Calculated properties

[r2SCAN+SOC] HfWSi2C4 (space group P3m1), Al substituting for Si (site 1 of 2), 1 in 8: substitution energy = 0.34 eV
[DFT (PBEsol)] PdNiCu (space group I4mm, tetragonal), neutral antisite copper on the nickel sublattice (Cu_Ni), 27-atom cell, from the pure elements: E_f = -0.28 eV
[hybrid DFT (HSE06)] Gd2Au2Sn (space group P4/mbm), (100) surface, 3.9 Å film: spin polarization P close to the Fermi level = 16.33 %, max. atomic spin moment m_s = 7.215 Bohr magnetons
[DFT (r2SCAN)] Rb₂AuBi (space group Cmcm, orthorhombic), platinum on the gold site (Pt_Au), 1 in 8: substitution energy = 0.81 eV
[DFT (r2SCAN)] Nb2C (space group P-3m1), Ru substituting for Nb, 1 in 18: length of lattice vector a = 3.125 Å, unit cell dimension c = 4.944 Å, ⟨d_NN⟩ (dopant site, 3-fold coordination) = 2.152 Å, change in cell volume per atom = -1.247 %
[PET-MAD-S 1.6 (machine-learned potential)] Rh₂PdZn₃ (space group P4/mmm, tetragonal) (remark: without LO-TO splitting): highest phonon wavenumber at q = 0 (without LO–TO splitting) = 222 cm^-1
[DFT-LDA] Ca₂HgI₄ (space group R3̄m, rhombohedral), zinc on the mercury site (Zn_Hg), 1 in 4: calculated largest eigenvalue gap in the neighborhood of the Fermi level = 2.002 eV, calculated HOMO-LUMO energy gap ΔE_HL = 2.002 eV
[hybrid DFT (HSE06)] ZrInSn (space group Cmcm, orthorhombic): average DOS within approximately ±0.2 eV of the Fermi level = 0.421 states/eV per atom
[DFT (r2SCAN)] Co₂AlSi₂ (space group P3̄m1, trigonal), indium on the aluminum site (In_Al), 1 in 9: length of lattice vector a = 3.924 Å, unit cell dimension c = 4.583 Å, ⟨d_NN⟩ (dopant site, 6-fold coordination) = 2.460 Å, change in cell volume per atom = 1.553 %
[DFT (PBEsol)] MnFeB₂(010) slab (space group Amm2, orthorhombic), 8.7 Å film: electron work function = 4.71 eV
[PBEsol+DMFT] VMo₂NbSe₈ (space group P6̄m2, hexagonal), neutral interstitial hydrogen atom (Hᵢ), 36-atom cell: maximum long-time d-shell magnetic moment in the paramagnetic phase = 0.423 Bohr magnetons, max. instantaneous d moment = 1.857 Bohr magnetons
[BEEF-vdW] LaSc₅Zn₄ (space group P4/mmm, tetragonal) (remark: doubtful: it includes the strain energy of another functional's geometry): ΔH_f = -0.27 eV per atom
[DFT (PBEsol)] Nb3CN2 (space group R32), Hf substituting for Nb (site 1 of 2), 1 in 24: substitution energy = -0.73 eV
[HSE06+D3(BJ)] 1T-PtSe2 (space group P-3m1), Y substituting for Pt, 1 in 9: average DOS within approximately ±0.4 eV of the Fermi level = 0.197 states/eV per atom
[DFT (r2SCAN)] Li₂MgZrSe₄ (space group P2/m, monoclinic), neutral antisite zirconium on the magnesium sublattice (Zr_Mg), 32-atom cell, from the pure elements: E_f = -0.34 eV
[HISS] AlB₆N₇ (space group C2, monoclinic): calculated largest eigenvalue gap in the neighborhood of the Fermi level = 6.124 eV, calculated HOMO-LUMO energy gap ΔE_HL = 6.124 eV
[MACE-MPA-0 (machine-learned potential)] Sn₃O₄ (space group P2₁/c, monoclinic), selenium on the tin site (Se_Sn) (6-fold site), 1 in 12 (remark: doubtful: it includes the strain energy of another functional's geometry): substitution energy = 3.88 eV
[DFT (PBEsol)] triclinic CaGe₂O₅, manganese on the germanium site (Mn_Ge) (site 3 of 3), 1 in 8: substitution energy = 1.20 eV
[optB88-vdW] FeIr₂Rh(110) slab (space group Pmm2, orthorhombic), 6.5 Å film (remark: not the ground state; doubtful: it includes the strain energy of another functional's geometry): γ_surf = 2.47 J m-2
[DFT-LDA] GeSc₂Te₄(100) slab (space group I4̄m2, tetragonal), 5.9 Å film: valence band maximum below the vacuum level = 5.29 eV
[DFT (PBEsol)] HfNi₂Si₂ (space group I4/mmm, tetragonal), cadmium on the nickel site (Cd_Ni), 1 in 10: average DOS within approximately ±0.4 eV of the Fermi level = 0.465 states/eV per atom
[HSE12s] Sr₃Mg₂Au₃Sn(010) slab (space group Amm2, orthorhombic), 20.2 Å film: average DOS within approximately ±0.2 eV of the Fermi level = 0.536 states/eV per atom
[vdW-DF2] Co5CuAl6 (space group Cmmm), (010) surface, 18.2 Å film: magnetic moment = 0.02 μB/atom
[MS-PBEl] ZnCrAlS4 (space group Imma), Si substituting for Al, 1 in 4: total magnetic moment per cell = 11 Bohr magnetons, max. atomic spin moment m_s = 2.824 Bohr magnetons